compound  space group  system  method  remark  result
AlAs (aluminum arsenide)  F-43m, no. 216  90° Shockley partial, Burgers vector 1/6⟨112⟩, line along ⟨110⟩, glide plane (111), core structure: glide set, with the single-period reconstruction, dipole array with cores 20 Å apart  HSE06 on r2SCAN geometries  the same calculation in r2SCAN missed its lab check; the cell has little or no gap, so it may not be converged  core energy above that of the lowest structure in r2SCAN (mean of the Al and As cores) 0.055 eV/Å
the aqueous cleavage of the Si-H bond of Si(OSiH3)3-H (a cluster model of silicon's native oxide) by HF with HCl  -  3 further explicit waters, etchant at 1 mol/L, its parts already together, associative path  PBE0-D3(BJ)/SMD//B3LYP-D4  this method missed its lab check  Gibbs energy of the reactant complex relative to the separated reactants (25 °C) 36.7 kJ/mol; Gibbs energy of the first transition state relative to the separated reactants (Si-F forms and 3 H transfers, 25 °C) 79.3 kJ/mol; Gibbs energy of the intermediate relative to the separated reactants (adduct, 25 °C) 52.3 kJ/mol; Gibbs energy of the second transition state relative to the separated reactants (Si-H breaks and H transfer, 25 °C) 97.2 kJ/mol; Gibbs energy of the product complex relative to the separated reactants (25 °C) -58.3 kJ/mol
bare Si(100), with buckled dimers (p(2×2)) versus amorphous Si3N4 with 4.3 NH2 and 4.3 NH per nm²  -  initial uptake of SiHCl3 with no inhibitor, gas-phase precursor at a pressure of 10 Pa  transition-state theory on HSE06-D3(BJ)//r2SCAN+rVV10 (no better than guessing on published processes)  r2SCAN+rVV10 missed its lab check on sticking probabilities; first steps on ideal surfaces, not a film's selectivity; one patch of a glass that a learned potential made; the slab has a lower form; this approach missed its lab check on selectivity  log10 of the uptake rate on bare Si over that on Si3N4 (400 °C) -0.3; log10 of the uptake rate on bare Si over that on Si3N4 (500 °C) -0.2; log10 of the uptake rate on bare Si over that on Si3N4 (600 °C) -0.2
dissociative ionization of gaseous AlH3(C2H4) into AlH2(C2H4) + H⁺ + 2 e⁻ by electron impact  -  -  r2SCAN-D4//ωB97X-D3(BJ)  not checked against measurements  thermochemical threshold energy at 0 K 16.22 eV
TiI4 on the bare p(2×2)-reconstructed Si(100) surface with buckled dimers  -  not dissociated, surface concentration 0.85E14 cm-2  HSE06-D3//r2SCAN+rVV10  the same calculation in r2SCAN+rVV10 missed its lab check; at best metastable, as a reacted form is lower in r2SCAN+rVV10  adsorption energy (negative if bound) -3.67 eV
gaseous CO  -  name: carbon monoxide  binary-encounter-Bethe (BEB) theory on Hartree-Fock orbitals with an ωB97M-V threshold  -  peak total electron-impact ionization cross section 2.62 Å²
InGaZnO4 in a low-density amorphous state at 5.53 g/cm³  -  Ga atom (with a share of the trapped electrons; neighbours O at 1.87, 1.87 and 1.93 Å; nearest metal In at 2.59 Å; 1.82 Å from the defect) at an O vacancy (charge 0; the missing O was bonded to 3 In and 1 Ga; nearest metals In at 1.5 Å, Ga at 1.8 Å, In at 2.6 Å, In at 2.7 Å and Ga at 3.2 Å)  r²SCAN  a learned potential made the glass; includes a lasting rearrangement of the glass  gain of s electrons in the atom's sphere (relative to the same atom without the defect) 0.10
an O vacancy with added 2 F near the interface of amorphous Al2O3 on amorphous InGaZnO4  -  0.4 Å into the amorphous Al2O3 from interface 2  HISS  one site in one model; includes a wider rearrangement of the stack; not checked against measurements  binding energy (positive if bound) relative to 2 free F atoms (charge 0 before and after) 10.96 eV
amorphous-phase Al2O3  -  reaction Al-O + HF → Al-F + H-O of one molecule with one Al-O bond, one representative bond, d(Al–O) = 1.79 Å, forming ∠Al–O–Al = 125° and 134°, attacked Al bound to 4 O, leaving O to 3 Al  rev-vdW-DF2 on r2SCAN+rVV10 geometries  the same calculation in r2SCAN+rVV10 missed its lab check on reaction energies; a learned potential made the glass; other bonds change too; the search is unsure in glasses with a metal; the molecule falls apart with no barrier; the attacked bond doesn't fully break  reaction energy (from the free gas and the empty glass, negative if favourable) -0.76 eV
monoclinic ZrO2, space group P21/c, doped with barium (6.25% of cation sites) and containing 3.12% compensating oxygen vacancies  -  epitaxial constraint: polar phase (111), biaxial strain 0%, orientation of lowest energy for this phase, 1 SQS, Zr30Ba2O62  HSE06 on r2SCAN+rVV10 geometries  not checked against measurements; the monoclinic phase is strongly distorted  theoretical band gap (counting any defect levels) 5.33 eV
Ru(tmm)(CO)3 adsorbed on Ru(10-11)  -  tmm: trimethylenemethane  rev-vdW-DF2  -  shortest bond from adsorbate Ru to surface Ru 2.72 Å; shortest bond from adsorbate C to surface Ru 1.98 Å; shortest bond from adsorbate O to surface Ru 2.20 Å; longest Ru-C bond length within the adsorbate 2.28 Å; longest C-C bond length within the adsorbate 1.50 Å; longest C-O bond length within the adsorbate 1.30 Å
(-111) facet of monoclinic HfO2 hydroxylated to 2.3 terminal and 2.3 bridging OH sites per nm²  -  band of the O-H stretch of OH bonded to Hf (one mode per cell) at the reacting site after the step (O)2HfCl2* + H2O → (O)2HfCl(OH)* + HCl (earlier: HfCl4 binds at O-H and loses Cl as HCl, then the grafted group loses Cl as HCl to another O-H), cell area 1.3 nm²  PBEsol  not checked against measurements; the product may have lower forms; rough, from few k-points  infrared intensity (per cell, summed over both in-plane directions) 10 km/mol
heavily thallium-doped In2O3 (Ia-3) with 6.25% indium-site substitution (1.9×10²¹ cm⁻³)  -  periodically repeated neutral dopants, site with 6 O neighbors and point symmetry 2, r2SCAN lattice constants of the pristine host, no SOC  r²SCAN  not checked against measurements; another form is close in energy, and other methods may prefer it  shift on doping of the lowest level into which the valence band edge splits -0.003 eV; spectral weight of the lowest level into which the valence band edge splits 74 %; shift on doping of the second-lowest level into which the valence band edge splits 0.089 eV; spectral weight of the second-lowest level into which the valence band edge splits 22 %
CoSi(100) slab with Co/Si termination and a NO adsorbate layer  -  surface cell area 1.17 nm²  optB88-vdW//rev-vdW-DF2  not checked against measurements; lies above a mixture of thinner and denser layers in rev-vdW-DF2  mean adsorption energy per adsorbate (negative if bound) (11.1 per nm²) -1.62 eV; mean adsorption energy per adsorbate (negative if bound) (11.9 per nm²) -1.52 eV
β-Si3N4(0001) terminated with 6.0 NH2 and 6.0 NH groups per nm²  -  reaction N-SiH(NMe2)2* + NH2 → N-Si(NMe2)2* + NH3 (hydrogen abstraction by a radical; following N-H* + SiH(NMe2)3 → N-SiH(NMe2)2* + HNMe2; the grafted Si is bonded to one NH of the surface), 1.50 nm² supercell  RPBE//r2SCAN+rVV10  not checked against measurements  reaction energy (from the separated reactants to the separated products) -0.90 eV; reaction energy (from the separated reactants to the separated products, at the best site found) -0.91 eV; reaction energy (from the separated reactants to the adsorbed products, before desorption) -0.90 eV; desorption energy of the gaseous product 0.00 eV
wurtzite Al0.75Sc0.25N with 8.33% Y on the cation sublattice  -  (0001) thin film, in-plane biaxial strain +3%, one Al32Sc12Y4N48 quasirandom supercell, homogeneous ferroelectric switching along the path through the planar h-BN-like configuration  r²SCAN  the same calculation in r2SCAN+rVV10 missed its lab check; real films switch at far lower fields  intrinsic coercive field from the path's steepest slope (forward) 14.4 MV/cm; intrinsic coercive field from the path's steepest slope (backward) 13.0 MV/cm
HfZrO4 (HZO)  Pc, no. 7  vacancy-nitrogen pair (VO–NO), polar orthorhombic phase, Hf and Zr in alternate (001) planes, charge 0, spin 1/2, on the O site with 1 Hf and 2 Zr at a mean 2.11 Å and the O site with 2 Hf and 2 Zr at a mean 2.19 Å, about C1 symmetry, nucleus: Zr with 6 O at 2.10 to 2.22 Å, with the most spin  HSE06  -  net f spin on the atom (in its PAW sphere) 0.001 electrons
gas-phase formation of SiH(CH3)3 and AlH2(CH3) from Si(CH3)4 and AlH3 via ligand exchange  -  -  r2SCAN-D4//ωB97X-D3(BJ)  not checked against measurements  activation enthalpy at 298 K (from separated reactants, singlet path) 73.3 kJ/mol
monoclinic β polymorph of Ga2O3 (C2/m) with O-site Se doping (site fraction 2.78%, dopant density 1.6×10²¹/cm³)  -  periodic array of neutral dopants, site beside 3 Ga (1 of them tetrahedral), at the undoped r2SCAN lattice, no spin-orbit coupling  LAK on r2SCAN geometries  not checked against measurements  theoretical mean energy of the lowest impurity band in the gap (above the valence band edge) 0.32 eV; theoretical bottom of the lowest impurity band in the gap (above the valence band edge) 0.09 eV; theoretical top of the lowest impurity band in the gap (above the valence band edge) 0.60 eV; filling of the lowest impurity band in the gap 100 %; share on Se of the lowest impurity band in the gap 25 %; share on Se's neighbors of the lowest impurity band in the gap 9 %
Zn/Zr co-substituted wurtzite AlN with cation-site fractions of 4.17% Zn and 4.17% Zr  -  no applied stress, one SQS realization with cell contents Al44Zn2Zr2N48  PBEsol  -  static permittivity perpendicular to c (at fixed strain) 8.78; static permittivity along c (at fixed strain) 10.76
CuAl  C2/m  W on Cu's site, the 4i Cu site whose nearest neighbor is Al at 2.38 Å, cell with β = 125°  r²SCAN  not checked against measurements  formation energy relative to that of W's most stable site (extreme Cu-rich limit, where a native defect costs no energy) 0.28 eV; formation energy relative to that of W's most stable site (extreme Al-rich limit, where a native defect costs no energy) 0.28 eV; formation energy relative to that of W's most stable site (chemical potentials midway between their two extremes) 0.28 eV
gas-phase reaction TeCl(SH) → TeCl + SH  -  -  CCSD(T)//PBE0-D3(BJ)  not checked against measurements; spin-orbit coupling is treated only roughly  bond dissociation enthalpy at 298 K 215.0 kJ/mol
O-covered Mo(110) (0.50 ML, threefold sites, 2×1)  -  C atom (in C2H5; bonded to 2 H and C, and to 2 Mo of the surface) of reacted AlEt3 (split into C4H10Al (on O) and C2H5 (on Mo)), adsorption density 0.89 nm⁻²  PBEsol ΔSCF on r2SCAN+rVV10 geometries  its lab check passed, but had no case like this; other products may be lower  core-level C 1s binding energy (from the Fermi level, calibrated to one measured line) 283.71 eV
Al in place of one Si atom 2.7 Å below the Si-terminated hexagonal MoSi2(10-11) surface  -  -  RPBE on rescaled rev-vdW-DF2 geometries  the same calculation in rev-vdW-DF2 missed its lab check on pure metals  substitution energy (Al taken from solid Al, Si returned to solid Si) 0.08 eV; segregation energy (from the like site 4.5 Å deep, negative if this site is favored) -0.01 eV